Task: estimate the DFT (r2SCAN) result for the B-As pair (B_Si–As_Si) in low quartz (SiO2) (charge 0, C1 symmetry, local vibrational mode: the 3rd highest of 3, in a phonon gap) (remark: the structure may be metastable in r2SCAN).
Answer: share of the mode's kinetic energy (on the defect's B) 0.33, share of the mode's kinetic energy (on a nearby Si, the higher in share of 2 such) 0.22, share of the mode's kinetic energy (on an O 1.42 Å from the defect's B, the higher in share of 2 such) 0.14, share of the mode's kinetic energy (on a nearby Si, the lower in share of 2 such) 0.13, share of the mode's kinetic energy (on an O 1.42 Å from the defect's B, the lower in share of 2 such) 0.07 and share of the mode's kinetic energy (on an O 1.73 Å from the defect's B) 0.02

Task: estimate the DFT (r2SCAN) result for a substitutional O atom in Si-I (charge 0, C2v symmetry, local vibrational mode: the highest of 2, an asymmetric Si-O-Si stretch).
Answer: share of the mode's kinetic energy (on the defect's O) 0.78, share of the mode's kinetic energy (on a Si 1.69 Å from the defect's O, the higher in share of 2 such) 0.11, share of the mode's kinetic energy (on a Si 1.69 Å from the defect's O, the lower in share of 2 such) 0.11 and angle of the motion from a ⟨110⟩ direction (for the defect's O) 0 degrees

Task: estimate the DFT (r2SCAN) result for vanadium (V, which isn't a vacancy) on Si's site next to interstitial H in 4H-SiC (P63mc) (4H polytype, charge +1, C1 but nearly Cs symmetry, local vibrational mode: the highest of 2, mainly a stretch of C-H).
Answer: share of the mode's kinetic energy (on the defect's H) 0.94, share of the mode's kinetic energy (on a C 1.09 Å from the defect's H) 0.06 and angle of the motion from the c axis (for the defect's H) 11 degrees

Task: estimate the DFT (r2SCAN) result for interstitial B in baddeleyite-type HfO2 (charge +3, C1 symmetry, local vibrational mode: the 2nd highest of 3) (remark: the structure may be metastable in r2SCAN).
Answer: share of the mode's kinetic energy (on the defect's B) 0.79, share of the mode's kinetic energy (on an O 1.46 Å from the defect's B) 0.09 and share of the mode's kinetic energy (on an O 1.43 Å from the defect's B) 0.06

Q: What does DFT (r2SCAN) give for the H-As pair (H_i–As_N) in wurtzite GaN (charge +1, Cs symmetry, local vibrational mode: the 3rd highest of 4, a bend or wag of H across its bond to N)?
A: The share of the mode's kinetic energy (on the defect's H) is 0.89 and the angle of the motion from the c axis (for the defect's H) is 90 degrees.